First-principles data

r2SCAN gives a disordered solid solution of GdTa<sub>0.5</sub>Nb<sub>0.5</sub>O<sub>4</sub> in No. 15 a volume of 12.7 A^3/atom.